Computed values

Task: estimate the PBE0-D3(BJ)//ωB97X-D3(BJ) result for an intermediate of the gas-phase ligand exchange Rh(acac)3 + BH3 → RhH(acac)2 + BH2OC(CH3)(CHC(CH3)(O)) (singlet, with both the old and the new bonds; acac: acetylacetonate) (remark: not checked against measurements).
Answer: relative enthalpy ΔH at 298 K (isolated reactants taken as zero) -88.7 kJ mol⁻¹

Q: What does PW6B95-D3(BJ)//ωB97X-D3(BJ) give for the reactant complex (RC) for the ligand-exchange reaction NbI5 + BH3 → NbHI4 + BH2I in the gas phase (total electron spin 0) (remark: not checked against measurements)?
A: The relative enthalpy ΔH at 298 K (isolated reactants taken as zero) is -36.7 kJ mol⁻¹.